DFT results

α-quartz SiO2, ε_biax = +1.5% in the (11-20) plane, all other strains zero / DFT (PBEsol) (remark: doubtful) / reciprocal of the direction-averaged inverse hole effective mass 3.665 m0